Simulation summary

## amorphous indium gallium zinc oxide with an atomic ratio of In:Ga:Zn = 1:2:1, H atom (neighbours Ga at 1.58 Å (which has 3 O), In at 2.01 Å (5 O); nearest O at 2.46 and 2.72 Å) at an O vacancy holding two H (charge +2; as one H on metal and a hydroxyl; the missing O was bonded to 1 In, 2 Ga and 1 Zn; nearest metals Ga at 1.7 Å, Ga at 2.2 Å, In at 2.4 Å, Zn at 2.5 Å and Zn at 3.6 Å)
LAK on r2SCAN geometries results
remark: such values missed their lab check, which had only other elements; a learned potential made the glass
quadrupolar coupling C_Q(²H): 0.082 MHz
EFG tensor asymmetry: 0.30

## SrHfO3 (perovskite, 8 f.u.) with 1 N-for-O and 1 F-for-O substitutions, zero-stress geometry in P1, lowest-energy atomic arrangement found, axes chosen so that a_pc ≤ b_pc ≤ c_pc
PBEsol on r2SCAN+rVV10 geometries results
remark: not checked against measurements
average BEC of Sr along a: 2.47 e
average Born dynamical charge of Sr along b: 2.51 e
average Born effective charge of Sr along the c axis: 2.54 e
average BEC of Hf along a: 5.62 e
average Born dynamical charge of Hf along b: 5.61 e
average Born effective charge of Hf along the c axis: 5.51 e

## Lu-doped wurtzite AlN with Lu on 33.3% of cation sites, (0001) epitaxial film, -3% biaxial strain, alloy modeled by one Al32Lu16N48 SQS
r2SCAN+rVV10 results
effective coordination of Al atoms: 4.0
mean interatomic distance from Al to its bonded neighbors: 1.896 Å
effective coordination of Lu atoms: 4.0
mean interatomic distance from Lu to its bonded neighbors: 2.142 Å
effective coordination of N atoms: 3.6
mean interatomic distance from N to its bonded neighbors: 1.939 Å

## CH3/ε-TaN(10-11) (N-terminated surface)
rev-vdW-DF2 results
remark: this method missed its lab check on binding energies
ΔG of adsorption at 200 °C and a pressure of 10 Pa, harmonic adsorbate model: -1.57 eV
ΔG of adsorption at 300 °C and a pressure of 10 Pa, harmonic adsorbate model: -1.34 eV
ΔG of adsorption at 400 °C and a pressure of 10 Pa, harmonic adsorbate model: -1.11 eV

## RhCl3 + SiH3 → RhCl2 + SiH3Cl (abstraction, gas phase)
PW6B95-D3(BJ)//ωB97X-D3(BJ) results
remark: the same calculation in ωB97M-V missed its lab check on activation energies; a ground state's spin is unsure
activation enthalpy at 298 K relative to the separated reactants on the doublet surface: -240.2 kJ/mol

## bixbyite indium oxide [Ia-3], Bi incorporated on the In sublattice (Bi_In), 24d Wyckoff site with 6 oxygen neighbors, average site–O distance 2.19 Å
DD-RSH-CAM results
remark: spin-orbit coupling matters here, and is left out; the host's gap may be too wide
(+2/0) transition level above the valence band: 2.57 eV
(+2/0) transition level below the conduction band: 1.11 eV

## hydroxylated monoclinic ZrO2(-111), with 4.5 bridging OH per nm², bis(cyclopentadienyl)dimethylhafnium adsorbed, 1.33 nm² cell
transition-state theory on optB88-vdW//r2SCAN+rVV10 results
remark: not checked against measurements; includes a rearrangement of the surface
molecular desorption activation energy from the local Arrhenius slope at 250 °C: 1.01 eV
base-10 logarithm of the rate constant for desorption of the intact molecule in s⁻¹ at 150 °C: 5.9
base-10 logarithm of the rate constant for desorption of the intact molecule in s⁻¹ at 250 °C: 8.3
base-10 logarithm of the rate constant for desorption of the intact molecule in s⁻¹ at 350 °C: 9.8
base-10 logarithm of the rate constant for desorption of the intact molecule in s⁻¹ at 450 °C: 10.9

## the reaction cyclo[CH(SiCl3)CHCHCHCH]* → (Cp)* + SiCl3* on Si-terminated C54-TiSi2(111)
harmonic transition-state theory on r2SCAN+rVV10//rev-vdW-DF2 results
remark: the same calculation in rev-vdW-DF2 missed its lab check on barriers; a lower path, on which other bonds change too, may exist
log₁₀ of the forward rate constant k_f (s⁻¹) at 200 °C: 0.1
log₁₀ of the forward rate constant k_f (s⁻¹) at 300 °C: 2.3
log₁₀ of the forward rate constant k_f (s⁻¹) at 400 °C: 3.9
log10 of the fraction of gas-phase collisions with the surface that lead to reaction at 300 °C: -10.1